First-principles data

Task: estimate the HSE06//r²SCAN+rVV10 result for the hydroxylated, reconstructed SrO-terminated (001) surface of tetragonal SrTiO3, with OH bridging two Sr and lattice OH, after replacing 6.6 OH per nm² by F (lateral cell area of 1.21 nm²).
Answer: highest occupied level of the slab's upper half (relative to vacuum) -7.13 eV and lowest unoccupied level of the slab's upper half (relative to vacuum) -3.37 eV

Task: estimate the ωB97M-V//r²SCAN+rVV10 result for the reaction Ga(THF)* + THF(g) → Ga(THF)2* at a top Ga atom (originally bonded to 3 F and 2 O) on fluorinated β-Ga2O3(010), with 11.6 F per nm² (1.37 nm² cell) (remark: not checked against measurements; a state may be metastable; the surface is metastable, as it has a lower form).
Answer: reaction energy of the ligand's uptake -0.11 eV

Task: estimate the r²SCAN+rVV10//rev-vdW-DF2 result for the surface dissociation step CH2C(CH)CH2* + * → CH2C(CH)CH* + H* on Al/Ru-terminated RuAl(110) (remark: the same calculation in rev-vdW-DF2 missed its lab check; the slab's lower magnetic state isn't used).
Answer: activation barrier from the adsorbed reactant 0.56 eV

Q: What does rev-vdW-DF2 give for one Rh atom in Ru(0001) (substitutional site, top surface layer)?
A: The height of Rh above the clean surface's top atoms is 0.05 Å, the displacement of Rh from the lattice site is 0.05 Å, the distance from Rh to the nearest Ru is 2.63 Å, the Bader charge of Rh is -0.24 e and the largest displacement of a host atom is 0.02 Å.

Task: estimate the rev-vdW-DF2 result for the reaction SiH2I2* → SiHI2* + H* on Si-terminated C54-TiSi2(111) precovered with 3.7 N(CH3)2 per nm² (1.36 nm² cell) (remark: not checked against measurements; it may split as it lands; the layer rearranges into a higher form than its reference, and a lower one may exist).
Answer: reaction energy (each species adsorbed separately) -0.50 eV

Q: What does binary-encounter-Bethe (BEB) theory on G0W0 levels//ωB97X-D3(BJ) give for gaseous Co(CO)2(NO)(thf) (name: dicarbonyl(nitrosyl)(tetrahydrofuran)cobalt) (remark: not checked against measurements; spin-contaminated)?
A: The total electron-impact ionization cross section at 50 eV is 23.0 Å², the total electron-impact ionization cross section at 70 eV is 25.4 Å², the total electron-impact ionization cross section at 100 eV is 25.8 Å², the total electron-impact ionization cross section at 200 eV is 22.1 Å², the total electron-impact ionization cross section at 500 eV is 13.9 Å² and the total electron-impact ionization cross section at 1000 eV is 8.70 Å².

Task: estimate the B3LYP-D4/C-PCM with no outer waters result for [CeF3(H2O)4]⁰(aq) (distorted pentagonal bipyramidal, doublet).
Answer: highest harmonic wavenumber 3846 cm-1

Task: estimate the r2SCAN meta-GGA result for Si dangling bond with two Si and one O back bonds near the Si(001)/HfO2 interface (0.4 Å into the Si from interface 1, the upper (001) face of Si against HfO2, total charge 0, reaction: Si• + H2S → Si-SH + H) (remark: one path at one site in one model; the bonds that change differ from those named; the released atom ends up bonded, not free; only H's modes are counted; not checked against measurements).
Answer: zero-point correction to the forward barrier (with hydrogen) -0.158 eV, zero-point correction to the forward barrier (with deuterium) -0.111 eV, zero-point correction to the reverse barrier (with hydrogen) -0.034 eV, zero-point correction to the reverse barrier (with deuterium) -0.024 eV, zero-point correction to the reaction energy (with hydrogen) -0.124 eV and zero-point correction to the reaction energy (with deuterium) -0.088 eV

Q: What does rev-vdW-DF2 give for solid Ta(C15H28N3)2(C3H9NSi)(NMe2) (C15H28N3 has SMILES CN(C)C(=NC1CCCCC1)[N-]C1CCCCC1, C3H9NSi has SMILES C[Si](C)(C)[N-2]) (molecular crystal in the P21/c structure, primitive cell of 4 formula units) (remark: this method missed its lab check on differences between like compounds; this functional's sublimation energies depend on the pseudopotentials)?
A: The static sublimation energy (no vibrations) is 190.1 kJ/mol, the sublimation enthalpy at 298 K (estimated as the static energy minus 2RT) is 185.2 kJ/mol, the energy to separate the crystal into unrelaxed molecules is 201.9 kJ/mol and the energy change of a free molecule on relaxing from its shape in the crystal is -11.7 kJ/mol.

Q: What does optB88-vdW//rev-vdW-DF2 give for the reaction CH3CHCH2* → CH2CHCH2* + H* on Si-terminated IrSi(011) (axes b < a < c) precovered with 15.3 Si per nm² (simulation cell of 1.57 nm² in the surface plane) (remark: the same calculation in rev-vdW-DF2 missed its lab check on clean surfaces' barriers; the surface itself rearranges; the barrier may be too high, as the path starts above the reactants' lowest state; the layer is metastable)?
A: The activation barrier from the adsorbed reactant is 1.63 eV.

Q: What does LAK on r²SCAN geometries give for a Ga atom (bonded to 5 O; 2.51 Å from the defect) at an O vacancy holding two H (charge +2; as one H on metal and a hydroxyl; the missing O was bonded to 2 In and 2 Ga; nearest metals Ga at 1.9 Å, Ga at 2.4 Å, In at 2.5 Å, In at 3.0 Å and In at 3.4 Å) in amorphous In-Ga-Zn-O (In:Ga:Zn = 2:3:1) (remark: such values missed their lab check; a learned potential made the glass)?
A: The quadrupole coupling C_Q of ⁷¹Ga is 20.4 MHz.

Q: What does transition-state theory on r²SCAN+rVV10 give for one Ar atom in amorphous MgAl2O4 (remark: not checked against measurements; a learned potential made the glass; uncertain by an order of magnitude or more; a real film may be far more permeable; in some cells a lower path may be missing)?
A: The log10 of the permeability in mol/(m s Pa) (dilute gas, 25 °C, median over 5 cells) is -88.7, the log10 of the permeability in mol/(m s Pa) (dilute gas, 200 °C, median over 5 cells) is -61.1 and the log10 of the permeability in mol/(m s Pa) (dilute gas, 400 °C, median over 5 cells) is -47.1.

Task: estimate the ωB97X-D3(BJ) result for the gas-phase addition pathway from WO2Cl2 + GeH4 to W(GeH3O)(OH)Cl2.
Answer: H-Ge distance (broken bond, in the product) 4.92 Å, H-Ge Mayer bond order (broken bond, in the product) 0.00, H-O distance (new bond in the product) 0.97 Å, H-O Mayer bond order (new bond in the product) 0.94, Ge-O distance (new bond in the product) 1.81 Å and Ge-O Mayer bond order (new bond in the product) 0.86

Task: estimate the DFT (PBEsol) result for non-centrosymmetric orthorhombic Pca21 HfO2 co-substituted with N on 3.12% of the anion positions and F on 3.12% of the anion positions (Hf32O60N2F2 cell relaxed to zero stress, P reversal in 32 f.u., lowest-energy path obtained with no constraints imposed) (remark: not checked against measurements).
Answer: switching barrier 60.9 meV per formula unit

Q: What does rev-vdW-DF2 give for the band of the bend of OH bonded to Hf and Si (mixed with the Si-O stretch of OH bonded to Si; one mode per cell) at the reacting site before the step O-Hf(OMe)3* + H2S → O-Hf(OMe)2(SH)* + MeOH (earlier: Hf(OMe)4 monomer binds at O-H and loses OMe as MeOH) on hydroxylated α-cristobalite SiO2(101) (single silanols, 4.9 OH/nm²) (lateral cell size 1.6 nm²) (remark: not checked against measurements)?
A: The infrared intensity (per cell, field normal to the surface) is 62 km/mol.

Task: estimate the one-shot HSE06 on r²SCAN+rVV10 orbitals and geometries result for a free-standing (001) film of 6 cation layers cut from monoclinic (P21/c) Hf0.5Zr0.5O2 (Hf and Zr in alternate planes, 2×1 cell, bare, doped with 2 Dy for Hf and 1 O vacancy per 53 Å² cell, dopants in the second cation layer at the face with the lower vacuum level before doping) (remark: the same calculation in r2SCAN+rVV10 missed its lab check).
Answer: segregation energy from the film's middle (negative if favorable) -0.149 eV per Dy